DFT results

tetragonal ordered BeSe<sub>0.5</sub>S<sub>0.5</sub> (space group I-42d), P substituting for S (P<sub>S</sub>) by r2SCAN, against HSE06's band edges → acceptor transition level of the dopant relative to the valence-band maximum 1.27 eV, depth of the defect's deepest level from the nearer band edge 1.27 eV
CaLaAgHgO4 (space group P2/m), Na on Ca's site by r2SCAN, against HSE06's band edges → acceptor transition level of the dopant relative to the valence-band maximum 0.09 eV, depth of the defect's deepest level from the nearer band edge 0.09 eV
chalcopyrite-type CuPN<sub>2</sub>, Si substituting for P (Si<sub>P</sub>) by r2SCAN+rVV10, against HSE06's band edges → acceptor transition level of the dopant relative to the valence-band maximum 0.60 eV, depth of the defect's deepest level from the nearer band edge 0.60 eV
monoclinic KBeAlTe<sub>3</sub> (space group C2/c), Li substituting for Be (Li<sub>Be</sub>) by r2SCAN+rVV10, against HSE06's band edges → acceptor transition level of the dopant relative to the valence-band maximum 0.45 eV, depth of the defect's deepest level from the nearer band edge 0.45 eV
monoclinic BaNd<sub>2</sub>Ir<sub>2</sub>H<sub>12</sub>Te (space group C2/m), Ca substituting for Nd (Ca<sub>Nd</sub>) by a hydrogen-like model (on r2SCAN's band mass) (remark: a hydrogen-like estimate; 4f levels left out) → acceptor transition level of the dopant relative to the valence-band maximum 0.01 eV, depth of the defect's deepest level from the nearer band edge 0.01 eV
rhombohedral KPrSe<sub>2</sub> (space group R-3m), As substituting for Se (As<sub>Se</sub>) by r2SCAN+rVV10, against HSE06's band edges (remark: 4f levels left out) → acceptor transition level of the dopant relative to the valence-band maximum 1.17 eV
tetragonal LiCuI<sub>2</sub> (space group I-42d), Te substituting for I (Te<sub>I</sub>) by r2SCAN, against HSE06's band edges → acceptor transition level of the dopant relative to the valence-band maximum 1.38 eV, depth of the defect's deepest level from the nearer band edge 1.38 eV